First-principles data

| formula | system | functional | remark | isotropic average Tr(A)/3 of the ⁶⁹Ga hyperfine tensor [MHz] | smallest-magnitude principal value of the ⁶⁹Ga hyperfine tensor [MHz] | intermediate-magnitude principal value of the ⁶⁹Ga hyperfine tensor [MHz] | largest-magnitude ⁶⁹Ga A-tensor principal component [MHz] |
|---|---|---|---|---|---|---|---|
| a-Ga-Zn-O (cation ratio Ga:Zn = 1:1) | Ga atom (neighbours O at 1.87, 1.89 and 1.89 Å; nearest metal Zn at 3.07 Å; 1.91 Å from the defect) with the most spin in its sphere at an O vacancy holding one H (charge 0; as H on metal; the missing O was bonded to 2 Ga and 1 Zn; nearest metals Ga at 1.9 Å, Ga at 1.9 Å, Zn at 2.0 Å, Ga at 3.6 Å and Ga at 3.6 Å) | HSE06 on r2SCAN geometries | not checked against measurements; a learned potential made the glass; it may ionize in a larger cell; this method's Ga and In couplings were 30 to 70% too small in two measured radicals; the isotropic part lacks core polarization; this form is never the stable one in HSE06 | 3635 | 3564 | 3565 | 3778 |
| melt-quenched amorphous InGaZnO4 (quench rate 3 K/ps) | Ga atom (neighbours O at 1.87, 1.88 and 1.97 Å; nearest metal Zn at 3.06 Å; 1.84 Å from the defect) with the most spin in its sphere at an O vacancy (charge +1; the missing O was bonded to 1 In, 1 Ga and 2 Zn; nearest metals Ga at 1.8 Å, Zn at 1.9 Å, In at 2.5 Å, Zn at 2.8 Å and Ga at 3.6 Å) | HSE06 on r2SCAN geometries | not checked against measurements; a learned potential made the glass; it may ionize in a larger cell; this method's Ga and In couplings were 30 to 70% too small in two measured radicals; the isotropic part lacks core polarization; this form is never the stable one in HSE06 | 2596 | 2537 | 2539 | 2712 |
| amorphous Ga2O3 | Ga atom (neighbours O at 1.85, 1.86 and 1.90 Å; nearest metal Ga at 2.87 Å; 1.68 Å from the defect) with the most spin in its sphere at an O vacancy (charge +1; the missing O was bonded to 3 Ga; nearest metals Ga at 1.7 Å, Ga at 2.0 Å, Ga at 2.3 Å, Ga at 3.1 Å and Ga at 3.6 Å) | HSE06 on r2SCAN geometries | not checked against measurements; a learned potential made the glass; this method's Ga and In couplings were 30 to 70% too small in two measured radicals; the isotropic part lacks core polarization; this form is never the stable one in HSE06 | 1956 | 1886 | 1893 | 2090 |
| a-Ga-Zn-O (cation ratio Ga:Zn = 5:1) | Ga atom (neighbours O at 1.83, 1.89 and 1.90 Å; nearest metal Ga at 3.22 Å; 1.85 Å from the defect) with the most spin in its sphere at an O vacancy (charge +1; the missing O was bonded to 1 Ga and 2 Zn; nearest metals Ga at 1.9 Å, Zn at 2.3 Å, Zn at 2.5 Å, Ga at 3.3 Å and Ga at 3.5 Å) | LAK on r2SCAN geometries | not checked against measurements; a learned potential made the glass; the isotropic part lacks core polarization; this form is never the stable one in HSE06 | 2492 | 2419 | 2420 | 2638 |
| a-In-Ga-O (cation ratio In:Ga = 1:5) | Ga atom (neighbours O at 1.87, 1.88, 1.95 and 1.97 Å; nearest metal Ga at 2.87 Å; 1.78 Å from the defect) at an O vacancy (charge +1; the missing O was bonded to 3 Ga; nearest metals Ga at 1.8 Å, Ga at 1.8 Å, Ga at 2.0 Å, Ga at 3.3 Å and Ga at 3.5 Å) | r2SCAN | not checked against measurements; a learned potential made the glass; this method's Ga and In couplings were 30 to 70% too small in two measured radicals; the isotropic part lacks core polarization; this form is never the stable one in HSE06 | 180 | 167 | 168 | 205 |
| amorphous In-Ga-Zn oxide (In:Ga:Zn = 1:4:1) | Ga atom (neighbours O at 1.86, 1.95, 2.00, 2.05, 2.08 and 2.10 Å; nearest metal Zn at 2.82 Å; 4.76 Å from the defect) at an O vacancy (charge +1; the missing O was bonded to 1 In and 2 Ga; nearest metals Ga at 1.8 Å, Ga at 2.0 Å, In at 3.1 Å, Ga at 3.2 Å and Zn at 3.3 Å) | HSE06 on r2SCAN geometries | not checked against measurements; a learned potential made the glass; this method's Ga and In couplings were 30 to 70% too small in two measured radicals; the isotropic part lacks core polarization; this form is never the stable one in HSE06 | 79.2 | 76.9 | 77.0 | 83.7 |
| amorphous mixed oxide of indium, gallium and zinc in the atomic proportions 2:1:1 | Ga atom (neighbours O at 1.83, 1.84 and 1.88 Å; nearest metal Zn at 2.89 Å; 1.74 Å from the defect) at an O vacancy (charge +1; the missing O was bonded to 1 In, 1 Ga and 1 Zn; nearest metals Ga at 1.7 Å, In at 1.9 Å, Zn at 2.0 Å, Ga at 3.2 Å and Zn at 3.5 Å) | r2SCAN | not checked against measurements; a learned potential made the glass; this method's Ga and In couplings were 30 to 70% too small in two measured radicals; the isotropic part lacks core polarization; this form is never the stable one in HSE06 | 747 | 706 | 708 | 828 |
| amorphous Ga-Zn oxide (Ga:Zn = 2:1) | Ga atom (neighbours O at 1.84, 1.86 and 1.88 Å; nearest metal Zn at 2.62 Å; 2.4 Å from the defect) with the most spin in its sphere at an O vacancy holding one H (charge 0; as H on metal; the missing O was bonded to 2 Ga and 1 Zn; nearest metals Zn at 1.8 Å, Ga at 1.8 Å, Ga at 2.4 Å, Ga at 3.0 Å and Ga at 3.3 Å) | LAK on r2SCAN geometries | not checked against measurements; a learned potential made the glass; the isotropic part lacks core polarization; this form is never the stable one in HSE06 | 1760 | 1689 | 1691 | 1901 |
| amorphous mixed oxide of indium, gallium and zinc in the atomic proportions 1:1:2 | Ga atom (neighbours O at 1.83, 1.85, 1.86 and 1.94 Å; nearest metal Zn at 2.87 Å; 4.58 Å from the defect) at an O vacancy (charge +1; the missing O was bonded to 1 In, 1 Ga and 2 Zn; nearest metals Zn at 1.8 Å, Ga at 1.9 Å, In at 2.2 Å, Zn at 2.4 Å and In at 3.4 Å) | HSE06 on r2SCAN geometries | not checked against measurements; a learned potential made the glass; it may ionize in a larger cell; this method's Ga and In couplings were 30 to 70% too small in two measured radicals; the isotropic part lacks core polarization; this form is never the stable one in HSE06 | 102 | 99.0 | 99.0 | 107 |